| Crystal | Symmetry | Theory | Remark | Heat of formation [eV per atom] |
|---|---|---|---|---|
| Al₅As₂P₃ | #160 | GGA-PBE | - | -0.6 |
| Zn4S5F3 | Imm2 | GGA-PBEsol | doubtful: it includes the strain energy of another functional's geometry | -0.8 |
| CaO₆Sc₂Zr | #14 | GGA-PBE | doubtful: it includes the strain energy of another functional's geometry | -3.2 |
| N₂NbTi | #10 | r²SCAN | - | -1.6 |
| GaAl5P3As3 | P3m1 | DFT-LDA | doubtful: it includes the strain energy of another functional's geometry | -0.5 |
| MgZnO2 | P3m1 | AM05 | - | -2.0 |
| Cr₂MoO₁₂Sr₄W | #139 | DFT-LDA | not the ground state | -2.9 |
| copper gallium oxide | #99 | DFT-LDA | doubtful: it includes the strain energy of another functional's geometry | -0.9 |